ωB97M-V/SMD//B3LYP-D4 with no outer waters predicts that aqueous NO2⁻ (singlet; ligand, in any protonation state: nitrite) has an E_HOMO of -8.761 eV, a LUMO level (possibly a diffuse orbital) of 1.874 eV, a ΔE_solv (continuum model) of -277.5 kJ/mol and a molecular dipole moment referenced to the center of mass of 0.68 D. r2SCAN predicts that Al on Ga's site next to a vacancy of O in InGaZnO4 (P2/m) (with its cations ordered, on the O site with 1 Ga + 3 In neighbours at a mean 2.15 Å, net spin 1 μB at charge +1 and 0 μB at charge 0, in a metastable form at charge 0) (remark: one charge is never the lowest (negative U); the pair isn't bound at some charges; one charge would lose its carrier to a band) has an offset ΔQ of the potential energy curve minima for charge states +1 and 0 of 3.58 amu^½ Å and a largest atomic displacement between the +1 and 0 charge states of 0.19 Å.